Compound, Symmetry, Case, Method, Remark, ΔE_sub [eV]
Ge2SbGaTe4Se, P3m1, "bismuth substituting for antimony, 1 out of 4", MACE-MPA-0 (machine-learned potential), doubtful: it includes the strain energy of another functional's geometry, -0.16
NbMoCN, R3m, "W substituting for Mo, 1 in 7", PBE, -, 0.28
Ga4Te2SeS, P3m1, "silicon substituting for gallium (site 1 of 4), 1 out of 16", LDA, doubtful: it includes the strain energy of another functional's geometry, 1.17
thortveitite (scandium pyrosilicate), C2/m, "tin substituting for scandium, 1 out of 10", RPBE, doubtful: it includes the strain energy of another functional's geometry, 6.86
zinc-blende cuprous bromide, -, "manganese substituting for copper, 1 out of 16", optB88-vdW, doubtful: it includes the strain energy of another functional's geometry, 1.09
Sb4SeTe5, P2/m, "P substituting for Se, 1 in 4", PBEsol+D3, doubtful: it includes the strain energy of another functional's geometry, 1.05
LiRh2Si2, P4/mbm, "Sb substituting for Si, 1 in 12", PBE, -, 1.98
MgHg2Zn3S6, Cm, "Cd substituting for Zn (site 3 of 3), 1 in 6", MACE-MPA-0 (machine-learned potential), -, 0.40
HfZr2TiSi4 (hafnium zirconium titanium silicide), Pm, "scandium substituting for zirconium (site 1 of 2), 1 out of 8", PET-MAD-S 1.6 (machine-learned potential), -, 0.26
SnGe2SeTe2, P3m1, "sulfur substituting for tellurium (3-fold site), 1 out of 8", PBE, -, -0.16
HfZrC (hafnium zirconium carbide), Pmn21, "tungsten substituting for hafnium, 1 out of 8", optB86b-vdW, doubtful: it includes the strain energy of another functional's geometry, 0.78
TiWSe2Te2, P-6m2, "iodine substituting for tellurium, 1 out of 8", rev-vdW-DF2, -, -0.07
Ta4Co2N, Fd-3m, "Cu substituting for Co, 1 in 8", SevenNet-0 (machine-learned potential), -, 0.37
ordered Mg0.75Zn0.25O, Pm-3m, "copper substituting for magnesium, 1 out of 12", PET-OMat-S+D3(BJ) (machine-learned potential), -, 5.30
ordered AlAs0.5Sb0.5, P-4m2, "sulfur substituting for arsenic, 1 out of 8", PBE, -, 0.36
Hf2Zr3NbN6 (hafnium zirconium niobium nitride), P2/m, "carbon substituting for nitrogen (next to 1 Hf, 1 Nb and 4 Zr), 1 out of 12", PBE, doubtful: it includes the strain energy of another functional's geometry, 1.50
PtHfS2Te2, Pm, "chlorine substituting for sulfur (next to 1 Hf and 2 Pt), 1 out of 8", PET-OMat-S (machine-learned potential), doubtful: it includes the strain energy of another functional's geometry, -0.73
Na4HgP2 (sodium mercury phosphide), R-3m, "arsenic substituting for phosphorus, 1 out of 8", LAK, doubtful: it includes the strain energy of another functional's geometry, -0.06
ordered W0.5Mo0.5Al5, P312, "gallium substituting for aluminum (site 4 of 5), 1 out of 30", PBEsol, doubtful: it includes the strain energy of another functional's geometry, 0.31
SnOS, P213, "Zr substituting for Sn, 1 in 8", PBEsol, -, -5.00
ordered Ge1.5Si1.5N4, R3, "carbon substituting for nitrogen (next to 3 Si), 1 out of 16", SevenNet-l3i5+D3(BJ) (machine-learned potential), -, 2.88
ullmannite nickel antimonide sulfide, -, "selenium substituting for sulfur, 1 out of 8", r2SCAN, doubtful: it includes the strain energy of another functional's geometry, 0.21
intermetallic MgRuSn4, I4/mcm, "cadmium substituting for magnesium, 1 out of 4", PET-MAD-S 1.6 (machine-learned potential), -, 0.89
ZnAlGaSe4 (zinc aluminum gallium selenide), I-4, "indium substituting for gallium, 1 out of 5", PET-OMat-S (machine-learned potential), -, 0.18